First-principles data

With HSE06, we obtain for Te substituting for Bi in a sheet of AlBiSe (1 in 12) a computed maximum bandgap in the neighbourhood of the Fermi energy of 1.177 eV and a computed E_gap (HOMO-LUMO) of 0.000 eV.